[PBEsol] Zr2N2S (P-3m1), -1.5% biaxial strain in the (0001) plane: polycrystalline shear wave velocity = 3.880 km s⁻¹, Debye temperature from elastic constants = 535.6 K
[PET-OMAD-S (machine-learned potential)] CuAu-type InGaP2: polycrystalline shear wave velocity = 2.767 km s⁻¹, Debye temperature from elastic constants = 324.7 K
[PBEsol] cubic lanthanum bismuth antimonide La4Bi3Sb (Pm-3m): polycrystalline shear wave velocity = 1.927 km s⁻¹, Debye temperature from elastic constants = 195.7 K
[PBEsol] tetragonal indium aluminum phosphide InAl3P4 (P-4m2): polycrystalline shear wave velocity = 3.681 km s⁻¹, Debye temperature from elastic constants = 438.6 K
[PET-OMAD-S (machine-learned potential)] trigonal Y-Ag-Ir compound Y3Ag2Ir (P-3m1): polycrystalline shear wave velocity = 2.001 km s⁻¹, Debye temperature from elastic constants = 240.5 K
[PET-OMAD-S (machine-learned potential)] tetragonal B2AsN (P-4m2): polycrystalline shear wave velocity = 5.312 km s⁻¹, Debye temperature from elastic constants = 826.0 K
[PBE] zinc-blende SiGe (F-43m): polycrystalline shear wave velocity = 3.819 km s⁻¹, Debye temperature from elastic constants = 447.2 K
[PET-OMAD-S (machine-learned potential)] L12 AgAu3: polycrystalline shear wave velocity = 1.284 km s⁻¹, Debye temperature from elastic constants = 169.0 K
[PBEsol] tetragonal hafnium niobium carbide HfNbC2 (P4/mmm): polycrystalline shear wave velocity = 4.418 km s⁻¹, Debye temperature from elastic constants = 643.0 K
[PBEsol] Zn3HgSe4 (P-43m): polycrystalline shear wave velocity = 1.950 km s⁻¹, Debye temperature from elastic constants = 225.9 K
[PBEsol] GaAl3Sb4 (P-4m2): polycrystalline shear wave velocity = 2.546 km s⁻¹, Debye temperature from elastic constants = 274.0 K
[PET-OMAD-S (machine-learned potential)] cubic Ru-Pd compound RuPd3 (Pm-3m): polycrystalline shear wave velocity = 2.841 km s⁻¹, Debye temperature from elastic constants = 390.6 K